Computed values

CrB-type HfAl [Cmcm, no. 63], orientation-averaged, single crystal, diffuse surface scattering (p = 0)
functional: RPBE + a Boltzmann size-effect model
remark: not checked against measurements; its bulk resistivity comes from a calculation that missed its lab check
square-wire resistivity at 295 K and 5 nm linewidth: 71.2 μΩ·cm
square-wire resistivity at 295 K and 10 nm linewidth: 53.1 μΩ·cm
square-wire resistivity at 295 K and 20 nm linewidth: 44.3 μΩ·cm
square-wire resistivity at 295 K and 50 nm linewidth: 39.4 μΩ·cm

Heusler Cu2HfAl [Fm-3m, no. 225], (111) surface orientation, in-plane transport direction orthogonal to [10-1], no grain boundaries, purely diffuse surface scattering
functional: r2SCAN + a Boltzmann size-effect model
remark: not checked against measurements; its bulk resistivity comes from a calculation that missed its lab check
square-wire resistivity at 295 K and 5 nm linewidth: 37.0 μΩ·cm
square-wire resistivity at 295 K and 10 nm linewidth: 24.5 μΩ·cm
square-wire resistivity at 295 K and 20 nm linewidth: 18.4 μΩ·cm

V2B3 [Cmcm, no. 63], orientation-averaged, single crystal, diffuse surface scattering (p = 0)
functional: RPBE + a Boltzmann size-effect model
remark: not checked against measurements; its bulk resistivity comes from a calculation that missed its lab check
square-wire resistivity at 295 K and 5 nm linewidth: 35.4 μΩ·cm
square-wire resistivity at 295 K and 10 nm linewidth: 24.4 μΩ·cm
square-wire resistivity at 295 K and 20 nm linewidth: 18.8 μΩ·cm
square-wire resistivity at 295 K and 50 nm linewidth: 15.7 μΩ·cm

Heusler Rh2CuSn [Fm-3m], (001) top surface, current along [110], single crystal with fully diffuse surfaces
functional: r2SCAN + a Boltzmann size-effect model
remark: not checked against measurements; its bulk resistivity comes from a calculation that missed its lab check
square-wire resistivity at 295 K and 5 nm linewidth: 34.4 μΩ·cm
square-wire resistivity at 295 K and 10 nm linewidth: 19.7 μΩ·cm
square-wire resistivity at 295 K and 20 nm linewidth: 12.1 μΩ·cm

L21 Cu2ScAl, orientation-averaged, single crystal, diffuse surface scattering (p = 0)
functional: r2SCAN + a Boltzmann size-effect model
remark: not checked against measurements; its bulk resistivity comes from a calculation that missed its lab check
square-wire resistivity at 295 K and 5 nm linewidth: 39.2 μΩ·cm
square-wire resistivity at 295 K and 10 nm linewidth: 26.1 μΩ·cm
square-wire resistivity at 295 K and 20 nm linewidth: 19.4 μΩ·cm
square-wire resistivity at 295 K and 50 nm linewidth: 15.6 μΩ·cm

Y2Rh3Ge [R-3m], (10-11) top surface, current along [01-1-1], single crystal with fully diffuse surfaces
functional: r2SCAN + a Boltzmann size-effect model
remark: not checked against measurements; its bulk resistivity comes from a calculation that missed its lab check
square-wire resistivity at 295 K and 5 nm linewidth: 51.0 μΩ·cm
square-wire resistivity at 295 K and 10 nm linewidth: 38.4 μΩ·cm
square-wire resistivity at 295 K and 20 nm linewidth: 31.9 μΩ·cm

Pt2Mo-type VNi2 [Immm, no. 71], (001) surface orientation, in-plane transport direction orthogonal to [100], no grain boundaries, purely diffuse surface scattering
functional: r2SCAN + a Boltzmann size-effect model
remark: not checked against measurements; its bulk resistivity comes from a calculation that missed its lab check
square-wire resistivity at 295 K and 5 nm linewidth: 27.8 μΩ·cm
square-wire resistivity at 295 K and 10 nm linewidth: 20.5 μΩ·cm
square-wire resistivity at 295 K and 20 nm linewidth: 16.9 μΩ·cm

LiRuGa2 [Fm-3m, no. 225], (111) surface orientation, in-plane transport direction orthogonal to [10-1], no grain boundaries, purely diffuse surface scattering
functional: r2SCAN + a Boltzmann size-effect model
remark: not checked against measurements; its bulk resistivity comes from a calculation that missed its lab check
square-wire resistivity at 295 K and 5 nm linewidth: 39.7 μΩ·cm
square-wire resistivity at 295 K and 10 nm linewidth: 31.1 μΩ·cm
square-wire resistivity at 295 K and 20 nm linewidth: 27.0 μΩ·cm

LuRh3B2 [P6/mmm, no. 191], orientation-averaged, single crystal, diffuse surface scattering (p = 0)
functional: r2SCAN + a Boltzmann size-effect model
remark: not checked against measurements; its bulk resistivity comes from a calculation that missed its lab check
square-wire resistivity at 295 K and 5 nm linewidth: 123 μΩ·cm
square-wire resistivity at 295 K and 10 nm linewidth: 93.4 μΩ·cm
square-wire resistivity at 295 K and 20 nm linewidth: 78.4 μΩ·cm
square-wire resistivity at 295 K and 50 nm linewidth: 69.7 μΩ·cm

ScNi2Ga [Fm-3m], (110) top surface, current in that plane and perpendicular to [1-10], single crystal with fully diffuse surfaces
functional: r2SCAN + a Boltzmann size-effect model
remark: not checked against measurements; its bulk resistivity comes from a calculation that missed its lab check
square-wire resistivity at 295 K and 5 nm linewidth: 32.1 μΩ·cm
square-wire resistivity at 295 K and 10 nm linewidth: 27.0 μΩ·cm
square-wire resistivity at 295 K and 20 nm linewidth: 24.4 μΩ·cm

Mg2Cu [Fddd, no. 70], averaged over orientations, grain-boundary-free, specularity parameter 0, axes a < b < c
functional: RPBE + a Boltzmann size-effect model
remark: not checked against measurements; its bulk resistivity comes from a calculation that missed its lab check
square-wire resistivity at 295 K and 5 nm linewidth: 32.9 μΩ·cm
square-wire resistivity at 295 K and 10 nm linewidth: 19.7 μΩ·cm
square-wire resistivity at 295 K and 20 nm linewidth: 13.0 μΩ·cm
square-wire resistivity at 295 K and 50 nm linewidth: 8.85 μΩ·cm

tungsten aluminum boride MAB phase, orientation-averaged, single crystal, diffuse surface scattering (p = 0)
functional: r2SCAN+SOC + a Boltzmann size-effect model
remark: not checked against measurements; its bulk resistivity comes from a calculation that missed its lab check
square-wire resistivity at 295 K and 5 nm linewidth: 113 μΩ·cm
square-wire resistivity at 295 K and 10 nm linewidth: 74.5 μΩ·cm
square-wire resistivity at 295 K and 20 nm linewidth: 54.7 μΩ·cm
square-wire resistivity at 295 K and 50 nm linewidth: 42.9 μΩ·cm